DFT results

Formula	Case	Theory	Remark	(-1/-2) charge transition level above the VBM of Si0.25Ge0.75 [eV]
Si vacancy near the SiO2 interface with fully relaxed (001)-oriented Si0.25Ge0.75	1.0 Å into the Si0.25Ge0.75 from interface 1, at a site bonded to 1 Ge + 1 O + 2 Si	TASK	one site in one model; includes a wider rearrangement of the stack; not converged with the cell's size; the same calculation in HSE06 missed its lab check	0.60